Simulation summary

PBE predicts that tetragonal Fe3Co2Ni (space group P4/mmm) has a density of states within about 0.4 eV of the Fermi level of 1.000 states/eV per atom, a spin polarisation near the Fermi level of -68.74 % and a largest spin moment on one atom of 2.776 μB.

r2SCAN gives C substituting for N (site 2 of 6) in TaVN2 (space group Cm) (16.7% C) a density of states within about 0.4 eV of the Fermi level of 0.171 states/eV per atom.

PBEsol predicts that hafnium on the manganese site in hexagonal manganese diboride (space group P6/mmm) (1 of 8 replaced) has a density of states within about 0.4 eV of the Fermi level of 0.343 states/eV per atom, a spin polarisation near the Fermi level of -3.73 %, a net spin moment of the cell of 2.784 μB and a largest spin moment on one atom of 2.175 μB.

revPBE predicts that a neutral Cu vacancy (next to 5 Al and 7 Cu) in Cu3Al (space group P21/m) (32-atom cell) has a density of states within about 0.4 eV of the Fermi level of 0.285 states/eV per atom.

PBE gives a neutral vacancy on the gold sublattice (next to 1 Au and 2 Sb) in orthorhombic La2Au3Sb (space group Pmm2) (biaxially strained by +1% in the (001) plane (ordered-cell indices), supercell of 24 atoms) a density of states within about 0.4 eV of the Fermi level of 0.649 states/eV per atom.

LDA (VWN) gives tin on the gallium site in Mo2GaC MAX phase (space group P6_3/mmc) (with 25% tin and +1.2% equibiaxial strain parallel to (0001) in the ordered crystal's frame) a density of states within about 0.4 eV of the Fermi level of 0.602 states/eV per atom.

PBE+D3(BJ) gives a neutral vacancy on the molybdenum sublattice in trigonal VMoS2Se2 (space group P3m1) (24 atoms per supercell) a density of states within about 0.4 eV of the Fermi level of 0.576 states/eV per atom, a spin polarisation near the Fermi level of -7.75 %, a net spin moment of the cell of 2.986 μB and a largest spin moment on one atom of 0.698 μB.

r2SCAN predicts that S substituting for C in Re2C (space group P63/mmc) (1 in 8) has a density of states within about 0.4 eV of the Fermi level of 0.262 states/eV per atom.